| crystal | space group | case | method | remark | E_f [eV] |
|---|---|---|---|---|---|
| Ca2CdI6 | P-31m | neutral Ca interstitial, 27-atom cell, from the pure elements | r2SCAN+D3(BJ) | doubtful | -0.42 |
| CdHg3ZnTe5 | Cm | neutral vacant Hg site (Va_Hg) (site 1 of 3), supercell size: 30 atoms, reference: pure elements | PBEsol | doubtful | 1.42 |
| Ga6AlP3As4 | Imm2 | neutral As antisite on the P site (As_P) (site 3 of 3), supercell size: 28 atoms, reference: pure elements | MACE-MPA-0 (machine-learned potential) | - | 0.12 |
| Bi3Sb3Se2Te7 | P1 | neutral Bi vacancy (next to 1 Se and 5 Te), 30-atom cell, from the pure elements | rVV10 | - | 1.89 |
| In5AlP5As | Pm | neutral Al antisite on the In site (Al_In) (site 5 of 5), supercell size: 24 atoms, reference: pure elements | rev-vdW-DF2 | doubtful: it includes the strain energy of another functional's geometry | -0.88 |
| LiSr2CuO4 | P4/mmm | neutral Cu vacancy, 32-atom cell, from the pure elements | HSE06 | doubtful: it includes the strain energy of another functional's geometry | 5.30 |
| MnPd2O6 | P-31m | neutral vacant Pd site (Va_Pd), supercell size: 27 atoms, reference: pure elements | r2SCAN | doubtful: it includes the strain energy of another functional's geometry | 5.08 |
| Ta5WCN5 | Pm | neutral N vacancy (site 1 of 5), 24-atom cell, from the pure elements | r2SCAN | - | 3.34 |